With r2SCAN+rVV10, we obtain for rhombohedral NaSbF6 [R-3, #148] a bulk modulus B of 18 GPa. In experiments on CoS2 (cubic, Pa-3), the formation enthalpy is -0.5255 eV/atom (298 K). With r2SCAN+rVV10, we obtain for CoS2 [Pnnm] an enthalpy of formation of -0.50 eV per atom. Calculations on tetragonal Cu3GaTe4 [I-42m, #121] with HSE06 yield a computed energy band gap of 0.00 eV. With r2SCAN, we obtain for orthorhombic LuCr4Si2 [Pnnm, #58] a bulk modulus B of 93 GPa. With r2SCAN+rVV10, we obtain for orthorhombic MoTe [Pnma, #62] a net spin moment of 0.00 μ_B/atom. With r2SCAN+U, we obtain for Cu3WO5 [Pma2] a density of 6.14 g/cc, an E_hull (compound itself excluded from the hull) of 74 meV per atom and a total DOS at the Fermi energy of 0.03 per eV per atom. Calculations on tetragonal Ca2La4Ni3N6 [I4/mmm, #139] with r2SCAN yield an elastic shear modulus of 53 GPa and an E-modulus of 137 GPa. Calculations on Fe2SeS2 [P1] with r2SCAN+rVV10 yield an enthalpy of formation of -0.32 eV per atom. With r2SCAN+rVV10, we obtain for hexagonal HfGeF8 [P6_222, #180] a net spin moment of 0.00 μ_B/atom. With r2SCAN, we obtain for triclinic BeAlZrBO6 [P-1, #2] a density of 4.56 g/cc, an E_hull (compound itself excluded from the hull) of 15 meV per atom and a cohesive energy of 6.82 eV per atom. Calculations on orthorhombic La2TiAu4O2 [Cmcm, #63] with r2SCAN yield a density of 10.98 g/cc, an E_hull (compound itself excluded from the hull) of 105 meV per atom, a cohesive energy of 5.23 eV per atom and a total DOS at the Fermi energy of 0.42 per eV per atom. With r2SCAN+rVV10, we obtain for orthorhombic Mo3S7 [Cmcm, #63] an atomic volume of 20.0 Å^3/atom. Calculations on tetragonal ordered LaErMgIn0.5Al0.5 [P-4m2, #115] with r2SCAN, Reuss's bound at 300 K yield a r2SCAN-calculated K_Reuss at 300 K of 47.9 GPa. With r2SCAN, we obtain for cubic Sc46Ta15Ag47 [Fm-3m, #225] a density of 7.71 g/cc, a cohesive energy of 4.21 eV per atom and a total DOS at the Fermi energy of 0.782 per eV per atom. Calculations on ZrFeAl4 [Cmcm] with r2SCAN yield an elastic shear modulus of 64 GPa and an E-modulus of 162 GPa. With r2SCAN, we obtain for monoclinic InAlSnO4 [C2/m, #12] an enthalpy of formation of -2.18 eV per atom. Calculations on monoclinic LaNbSe4 [P2, #3] with r2SCAN+rVV10 yield a net spin moment of 0.00 μ_B/atom. Calculations on a (210)-oriented cubic Cs6CaSn8 surface [Pa-3, #205] with r2SCAN yield an E_surf of 0.23 J/m2. With r2SCAN, we obtain for the (210) surface of Co2Be [Pnma] an E_surf of 2.27 J/m2. Calculations on monoclinic LuNiO2 [P2_1/m, #11] with r2SCAN+U yield a computed energy band gap of 1.47 eV. Calculations on orthorhombic LiFeAsO4 [C222_1, #20] with r2SCAN+U yield a net spin moment of 0.00 μ_B/atom. Calculations on hexagonal MnNbP2O6 [P-6c2, #188] with r2SCAN+U+rVV10 (remark: the magnetic order is undecided) yield a net spin moment of 0.00 μ_B/atom. With PBEsol, we obtain for a (10-11)-oriented hexagonal TcMn6Os surface [P-6m2, #187] (non-spin-polarized) an E_surf of 3.43 J/m2. With r2SCAN+DMFT at 600 K with J = 0.62 eV and a fixed double counting, paramagnetic, we obtain for MAX-phase Cr2GaN (j: 0.62, double counting: fixed, bands: r2scan, kelvin: 600) a DMFT bandgap Eg in the PM phase of 0.0 eV, a maximum persistent local magnetic moment along one axis in the paramagnetic state (DMFT) of 1.38 μB and a largest single-axis instantaneous local moment from dynamical mean-field theory of 2.35 μB.